First-principles data

[DFT (PBEsol)] triclinic TeSe3O (#1), -2% isotropic strain within the (010) plane: frequency of the lowest Γ-point optical mode (negative values denote imaginary frequencies) = 36.60 cm-1
[HSE06 hybrid DFT] orthorhombic lanthanum aluminum germanide (La2AlGe) (#38): frequency of the lowest Γ-point optical mode (negative values denote imaginary frequencies) = 95.01 cm-1
[MACE-MPA-0 (machine-learned potential)] rhombohedral intermetallic TiNb4 (#166): frequency of the lowest Γ-point optical mode (negative values denote imaginary frequencies) = 126.0 cm-1
[PET-MAD-S 1.6 (machine-learned potential)] MoSi2-type Zr2Pd (#139), applied [110]–[001] shear of +4.5%: frequency of the lowest Γ-point optical mode (negative values denote imaginary frequencies) = 103.4 cm-1
[HSEsol] tetragonal intermetallic PtPd2Cu (#123): frequency of the lowest Γ-point optical mode (negative values denote imaginary frequencies) = 138.0 cm-1
[SevenNet-0+D3(BJ) (machine-learned potential)] rhombohedral PbBrI (#166), external pressure of 1 GPa: frequency of the lowest Γ-point optical mode (negative values denote imaginary frequencies) = 18.76 cm-1
[HSE06 hybrid DFT] orthorhombic strontium oxide (SrO2) (#63), keeping the CaO2 lattice: frequency of the lowest Γ-point optical mode (negative values denote imaginary frequencies) = 47.58 cm-1
[SevenNet-0 (machine-learned potential)] tetragonal intermetallic TaNbWCu (#99): frequency of the lowest Γ-point optical mode (negative values denote imaginary frequencies) = 68.89 cm-1
[CHGNet 0.3.0+D3(BJ) (machine-learned potential)] rhombohedral LaF2I (#166): frequency of the lowest Γ-point optical mode (negative values denote imaginary frequencies) = 31.55 cm-1
[SevenNet-l3i5+D3(BJ) (machine-learned potential)] orthorhombic tantalum niobium antimonide (TaNb2Sb3) (#44): frequency of the lowest Γ-point optical mode (negative values denote imaginary frequencies) = 31.31 cm-1
[r2SCAN meta-GGA] cubic intermetallic MgPtCuIn (#216): frequency of the lowest Γ-point optical mode (negative values denote imaginary frequencies) = 86.17 cm-1
[DFT (PBEsol)] stannite Cu2HgGeS4 (I-42m), -2.25% uniaxial strain along [110]: frequency of the lowest Γ-point optical mode (negative values denote imaginary frequencies) = 43.36 cm-1